Computed values

Q: What does r²SCAN with spin–orbit coupling give for holes in the valence band of black phosphorus (remark: The undoped crystal's own electrons and holes change the coefficient by 10 μV/K or more up to 10¹⁹ per cm³ at 300 K, up to 10¹⁹ at 600 K and up to 10²⁰ at 900 K, and the second set's often at heavier doping and lower temperature too. Those values, of which some even have their sign reversed, hang on the gap, and on giving electrons and holes the same relaxation time. r2SCAN can close a real gap. HSE06 gives these bands a gap of 0.41 eV)?
A: The 900 K Seebeck coefficient when doped to 1e+18 carriers per cubic centimeter is -31 uV/K, the 900 K Seebeck coefficient when doped to 1e+19 carriers per cubic centimeter is 4 uV/K and the 900 K Seebeck coefficient when doped to 1e+20 carriers per cubic centimeter is 103 uV/K.

Q: What does HSE06 with spin–orbit coupling give for holes in the valence band of hexagonal GST124?
A: The 900 K Seebeck coefficient when doped to 1e+18 carriers per cubic centimeter is 69 uV/K, the 900 K Seebeck coefficient when doped to 1e+19 carriers per cubic centimeter is 213 uV/K, the 900 K Seebeck coefficient when doped to 1e+20 carriers per cubic centimeter is 223 uV/K and the 900 K Seebeck coefficient when doped to 1e+21 carriers per cubic centimeter is 88 uV/K.

Q: What does HSE06 with spin–orbit coupling give for holes in the valence band of TaSbF10 (P-1, no. 2) (remark: The holes are so heavy that they may hop rather than move in bands, which the calculation assumes)?
A: The 900 K Seebeck coefficient when doped to 1e+18 carriers per cubic centimeter is 912 uV/K, the 900 K Seebeck coefficient when doped to 1e+19 carriers per cubic centimeter is 713 uV/K, the 900 K Seebeck coefficient when doped to 1e+20 carriers per cubic centimeter is 515 uV/K and the 900 K Seebeck coefficient when doped to 1e+21 carriers per cubic centimeter is 318 uV/K.

Task: estimate the HSE06 with spin–orbit coupling result for electrons in Sn2(PO4)Cl (Ama2).
Answer: 900 K Seebeck coefficient when doped to 1e+18 carriers per cubic centimeter -669 uV/K, 900 K Seebeck coefficient when doped to 1e+19 carriers per cubic centimeter -471 uV/K, 900 K Seebeck coefficient when doped to 1e+20 carriers per cubic centimeter -277 uV/K and 900 K Seebeck coefficient when doped to 1e+21 carriers per cubic centimeter -107 uV/K

Q: What does HSE06 with spin–orbit coupling give for holes in CsPO3 (Pnma) (remark: The holes are so heavy that they may hop rather than move in bands, which the calculation assumes)?
A: The 900 K Seebeck coefficient when doped to 1e+18 carriers per cubic centimeter is 840 uV/K, the 900 K Seebeck coefficient when doped to 1e+19 carriers per cubic centimeter is 642 uV/K, the 900 K Seebeck coefficient when doped to 1e+20 carriers per cubic centimeter is 444 uV/K and the 900 K Seebeck coefficient when doped to 1e+21 carriers per cubic centimeter is 245 uV/K.

Q: What does HSE06 with spin–orbit coupling give for electrons as charge carriers in AlTlSiO4 (Pnma, no. 62)?
A: The 900 K Seebeck coefficient when doped to 1e+18 carriers per cubic centimeter is -561 uV/K, the 900 K Seebeck coefficient when doped to 1e+19 carriers per cubic centimeter is -364 uV/K and the 900 K Seebeck coefficient when doped to 1e+20 carriers per cubic centimeter is -178 uV/K.

Task: estimate the r²SCAN with spin–orbit coupling result for holes in the valence band of Y2Zr2O7 (yttrium zirconate) (Fd-3m, no. 227).
Answer: 900 K Seebeck coefficient when doped to 1e+18 carriers per cubic centimeter 832 uV/K, 900 K Seebeck coefficient when doped to 1e+19 carriers per cubic centimeter 634 uV/K, 900 K Seebeck coefficient when doped to 1e+20 carriers per cubic centimeter 435 uV/K and 900 K Seebeck coefficient when doped to 1e+21 carriers per cubic centimeter 236 uV/K

Task: estimate the HSE06 with spin–orbit coupling result for electrons as charge carriers in HgAg2SiSe2S2 (C2, no. 5).
Answer: 900 K Seebeck coefficient when doped to 1e+18 carriers per cubic centimeter -430 uV/K, 900 K Seebeck coefficient when doped to 1e+19 carriers per cubic centimeter -240 uV/K and 900 K Seebeck coefficient when doped to 1e+20 carriers per cubic centimeter -102 uV/K

Q: What does HSE06 with spin–orbit coupling give for holes in the valence band of SrLiN (P4_2/mmc, no. 131)?
A: The 900 K Seebeck coefficient when doped to 1e+18 carriers per cubic centimeter is 686 uV/K, the 900 K Seebeck coefficient when doped to 1e+19 carriers per cubic centimeter is 525 uV/K, the 900 K Seebeck coefficient when doped to 1e+20 carriers per cubic centimeter is 330 uV/K and the 900 K Seebeck coefficient when doped to 1e+21 carriers per cubic centimeter is 159 uV/K.

Q: What does HSE06 with spin–orbit coupling give for holes in YSc5N6 (C2/m)?
A: The 900 K Seebeck coefficient when doped to 1e+18 carriers per cubic centimeter is 523 uV/K, the 900 K Seebeck coefficient when doped to 1e+19 carriers per cubic centimeter is 446 uV/K, the 900 K Seebeck coefficient when doped to 1e+20 carriers per cubic centimeter is 255 uV/K and the 900 K Seebeck coefficient when doped to 1e+21 carriers per cubic centimeter is 98 uV/K.

Q: What does HSE06 with spin–orbit coupling give for electrons in AgH3C5O3S (P-1) (remark: The electrons are so heavy that they may hop rather than move in bands, which the calculation assumes)?
A: The 900 K Seebeck coefficient when doped to 1e+18 carriers per cubic centimeter is -740 uV/K, the 900 K Seebeck coefficient when doped to 1e+19 carriers per cubic centimeter is -541 uV/K, the 900 K Seebeck coefficient when doped to 1e+20 carriers per cubic centimeter is -342 uV/K and the 900 K Seebeck coefficient when doped to 1e+21 carriers per cubic centimeter is -133 uV/K.

Task: estimate the HSE06 with spin–orbit coupling result for holes in the valence band of monoclinic silicon pyrophosphate (remark: The holes are so heavy that they may hop rather than move in bands, which the calculation assumes).
Answer: 900 K Seebeck coefficient when doped to 1e+18 carriers per cubic centimeter 841 uV/K, 900 K Seebeck coefficient when doped to 1e+19 carriers per cubic centimeter 642 uV/K, 900 K Seebeck coefficient when doped to 1e+20 carriers per cubic centimeter 444 uV/K and 900 K Seebeck coefficient when doped to 1e+21 carriers per cubic centimeter 247 uV/K

Q: What does r²SCAN with spin–orbit coupling give for electrons in ilmenite NaSbO3 (R-3)?
A: The 900 K Seebeck coefficient when doped to 1e+18 carriers per cubic centimeter is -526 uV/K, the 900 K Seebeck coefficient when doped to 1e+19 carriers per cubic centimeter is -330 uV/K and the 900 K Seebeck coefficient when doped to 1e+20 carriers per cubic centimeter is -150 uV/K.

Q: What does r²SCAN with spin–orbit coupling give for electrons as charge carriers in InIrLi2 (F-43m, no. 216) (remark: The undoped crystal's own electrons and holes change the coefficient by 10 μV/K or more up to 10²¹ per cm³ at 300 K, up to 10²¹ at 600 K and up to 10²¹ at 900 K, and the second set's often at heavier doping and lower temperature too. Those values hang on the overlap, and on giving electrons and holes the same relaxation time. HSE06 gives these bands no gap)?
A: The 900 K Seebeck coefficient when doped to 1e+18 carriers per cubic centimeter is -15 uV/K, the 900 K Seebeck coefficient when doped to 1e+19 carriers per cubic centimeter is -15 uV/K, the 900 K Seebeck coefficient when doped to 1e+20 carriers per cubic centimeter is -15 uV/K and the 900 K Seebeck coefficient when doped to 1e+21 carriers per cubic centimeter is -14 uV/K.

Q: What does HSE06 with spin–orbit coupling give for holes in the valence band of NaSH (sodium hydrosulfide) (P2_1/m, no. 11)?
A: The 900 K Seebeck coefficient when doped to 1e+18 carriers per cubic centimeter is 818 uV/K, the 900 K Seebeck coefficient when doped to 1e+19 carriers per cubic centimeter is 620 uV/K, the 900 K Seebeck coefficient when doped to 1e+20 carriers per cubic centimeter is 422 uV/K and the 900 K Seebeck coefficient when doped to 1e+21 carriers per cubic centimeter is 227 uV/K.

Q: What does r²SCAN with spin–orbit coupling give for electrons as charge carriers in Ta3LuO9 (P2_1/m, no. 11)?
A: The 900 K Seebeck coefficient when doped to 1e+18 carriers per cubic centimeter is -746 uV/K, the 900 K Seebeck coefficient when doped to 1e+19 carriers per cubic centimeter is -548 uV/K, the 900 K Seebeck coefficient when doped to 1e+20 carriers per cubic centimeter is -350 uV/K and the 900 K Seebeck coefficient when doped to 1e+21 carriers per cubic centimeter is -162 uV/K.